Simulation summary

CH₃ on the Al-terminated (100) surface of NiAl
functional: detailed balance with unit sticking on rev-vdW-DF2
remark: this method missed its lab check on binding energies
log10 of the desorption rate constant in s⁻¹ at 200 °C: -12.1
log10 of the desorption rate constant in s⁻¹ at 300 °C: -7.3
log10 of the desorption rate constant in s⁻¹ at 400 °C: -4.0